DFT results

PBEsol predicts that a substitutional Ge impurity at the Ga site (8-fold site) in Ga₃La₂PdPt₄ (C222) (1 of 9 replaced) (remark: doubtful: it relaxed to a cell whose proportions differ from the given one's by over 8%) has a density of states within about 0.4 eV of the Fermi level of 0.478 states/eV per atom.
PBEsol predicts that CCr₂N₄Ti₃ (R3m) has a density of states within about 0.4 eV of the Fermi level of 0.528 states/eV per atom, a spin polarisation near the Fermi level of 26.04 % and a largest spin moment on one atom of 2.036 μB.
r2SCAN predicts that a substitutional Ge impurity at the Si site in AlFe₆Si (P4/mmm) (1 of 4 replaced) has a density of states within about 0.4 eV of the Fermi level of 0.452 states/eV per atom, a spin polarisation near the Fermi level of -13.25 %, a net spin moment of the cell of 58.08 μB and a largest spin moment on one atom of 2.625 μB.
r2SCAN predicts that Sb substituting for Al (site 1 of 3) in TiAl2 (Cmmm) (1 in 24) has a density of states within about 0.4 eV of the Fermi level of 0.434 states/eV per atom.
LDA gives neutral H in an interstitial position in CsCuF₃ (I4/mcm) (30-atom host supercell) a density of states within about 0.4 eV of the Fermi level of 0.269 states/eV per atom.
rVV10 gives a substitutional I impurity at the Se site (site 6 of 7) in ordered Hf₀.₆Zr₀.₄Se₁.₄Te₀.₆ (P3m1) (1 of 21 replaced) a density of states within about 0.4 eV of the Fermi level of 0.277 states/eV per atom.
r2SCAN predicts that AlAu₄Sn₃Sr₂ (P4̄m2) has a density of states within about 0.4 eV of the Fermi level of 0.362 states/eV per atom.
PBEsol predicts that Ag₃Pd₁₂Rh (P4/mmm) has a density of states within about 0.4 eV of the Fermi level of 1.252 states/eV per atom, a spin polarisation near the Fermi level of -3.26 % and a largest spin moment on one atom of 0.502 μB.
HSE12 predicts that a neutral missing Al atom in AlSe₂Y₄ (P2₁/m) (28-atom host supercell) has a density of states within about 0.4 eV of the Fermi level of 0.516 states/eV per atom.
r2SCAN gives a neutral missing Ta atom (next to 4 Al, 4 Ru and 4 Ta) in AlRu₂Ta₃ (P4/mmm) (24-atom host supercell) a density of states within about 0.4 eV of the Fermi level of 0.640 states/eV per atom.
LDA gives GeNi₄Y (Cmmm) a density of states within about 0.4 eV of the Fermi level of 0.684 states/eV per atom.
HSE06 predicts that a neutral missing As atom in AsIn₃S₂ (Immm) (30-atom host supercell) has a density of states within about 0.4 eV of the Fermi level of 0.207 states/eV per atom.
HSE06 gives a substitutional Te impurity at the Se site in CuS₂SeY₄ (P2/m) (1 of 4 replaced) a density of states within about 0.4 eV of the Fermi level of 0.442 states/eV per atom.
r2SCAN gives Ag substituting for Pt in LaPtPdGa2 (Cmme) (1 in 6) a density of states within about 0.4 eV of the Fermi level of 0.585 states/eV per atom.
HSE06 gives a substitutional W impurity at the Ta site (site 3 of 3) in Al₂C₄Ta₅Zr (P3̄m1) (1 of 20 replaced) a density of states within about 0.4 eV of the Fermi level of 0.197 states/eV per atom.
TM gives a substitutional Mn impurity at the Co site in CoScSi₂Ti (C2/m) (1 of 6 replaced) a density of states within about 0.4 eV of the Fermi level of 0.650 states/eV per atom.